Calculated properties

structurally distorted (100)-oriented cubic TaN with a bare surface, surface Ta atom (bonded to 5 N, and to Cl of the adsorbate; 0.6 Å below the adsorbate-free surface's top heavy atom; one of 4 alike) beside reacted SiCl4 (split into Si (on N) and 4 × Cl (on Ta)), coverage 0.65 per nm² | RPBE ΔSCF on r2SCAN+rVV10 geometries (remark: its lab check passed, but had no case like this; the thin slab distorts; the surface is metastable, as it has a lower form; the slab is probably too thin, so it may be 0.4 eV off; other products may be lower) | Ta 4f7/2 relative binding energy (substrate line set to zero): -0.11 eV
silanol-terminated SiO₂ (α-cristobalite, (101) face) with 4.9 single ≡Si–OH sites per nm², Ta atom (bonded to 5 Cl, and to O of the surface) of intact adsorbed TaCl5, coverage 0.61 per nm² | PBEsol ΔSCF on r2SCAN+rVV10 geometries (remark: not checked against measurements; less sure for a transition metal in a compound) | Ta 4f7/2 core-level shift with respect to Ta bound to 5 Cl atoms in gaseous TaCl₅: -0.88 eV
hydroxylated (0001) surface of α-Al₂O₃ with a bridging OH density of 15.3 nm⁻², Ta atom (bonded to 5 F, and to O of the surface) of intact adsorbed TaF5, coverage 0.73 per nm² | HSE06 ΔSCF on r2SCAN+rVV10 geometries (remark: not checked against measurements; a bond of the surface opens; less sure, as electrons probably drifted into a level that the hole pulls down; less sure for a transition metal in a compound) | Ta 4f7/2 core-level shift with respect to Ta bound to 5 F atoms in gaseous TaF₅: -3.16 eV
clean Mo(110), Ta atom (in C8H24N4Ta; bonded to 4 N, and to 2 Mo of the surface) of reacted Ta(NMe2)5 (split into C8H24N4Ta (on Mo) and C2H6N (on Mo)), coverage 0.89 per nm² | r2SCAN ΔSCF on r2SCAN+rVV10 geometries (remark: not checked against measurements; other products may be lower; less sure for a transition metal in a compound) | core-level Ta 4f7/2 binding-energy shift (relative to Ta bonded to 5 N in gaseous Ta(NMe2)5, after adding the adsorbate-free surface's work function): -1.09 eV | initial-state part of the Ta 4f7/2 shift (relative to Ta bonded to 5 N in gaseous Ta(NMe2)5, after adding the adsorbate-free surface's work function): 1.56 eV | final-state (screening) part of the Ta 4f7/2 shift (relative to Ta bonded to 5 N in gaseous Ta(NMe2)5, after adding the adsorbate-free surface's work function): -2.65 eV